orthorhombic Ti$_2$VMoTe$_8$ (No. 25) was studied in DFT (LDA), where its magnetic moment equals 0.00 μB per atom. Within DFT-r2SCAN, rhombohedral AgBC$_4$PN$_3$ (No. 160) (ε = +2.4% along [11-20], all other strain components zero) (remark: doubtful) is found to have an electron effective mass of 3.13 electron masses. Mo2RuNiSi2 (F-43m) was studied in DFT-r2SCAN, where its volume equals 15.3 Å³ per atom. Within DFT-r2SCAN, trigonal CsTlMg$_2$Sb$_2$ (No. 164) (remark: without LO-TO splitting) is found to have a highest zone-center phonon of 198 cm⁻¹. trigonal La$_2$Ag$_2$ZnCd (No. 164) was studied in DFT-HSE06, where its density of states within about 0.4 eV of the Fermi level equals 0.601 states/eV per atom. Within DFT-r2SCAN, cubic Zn$_2$Si (No. 225) is found to have a density of states within about 0.2 eV of the Fermi level of 0.195 states/eV per atom and a mean Fermi velocity of 10.12 10⁵ m/s. Within DFT-HSE06, RbPbBi (P63mc) is found to have a volume of 43.0 Å³ per atom. Fe3Co3Pt2Ni2 (P4mm) was studied in TM, where its magnetic moment equals 1.58 μB per atom. cubic Rb$_3$CoH$_6$ (No. 225) ((111) biaxial strain, ε = -1.2%) was studied in B1WC, where its onset of strong absorption (10 per μm) equals 5.686 eV, its reflectance at 589 nm equals 8.173 %, its refractive index at 589 nm equals 1.801, its extinction coefficient at 589 nm equals 0.000, its refractive index at 193 nm equals 2.264 and its extinction coefficient at 193 nm equals 1.550. Within MACE-MPA-0 (machine-learned potential), Co4Ni5In (P4/mmm) is found to have a formation energy of 0.13 eV per atom. Within DFT-r2SCAN, cubic ordered CuI$_{0.75}$Cl$_{0.25}$ (No. 215) ((001) biaxial strain, ε = -1%) is found to have a volume of 25.1 Å³ per atom. ZnCd2Sn3O6 (P4mm) was studied in DFT (LDA) (remark: doubtful: the gap is so narrow that the bands may be crossed or inverted), where its calculated smallest direct gap equals 0.745 eV.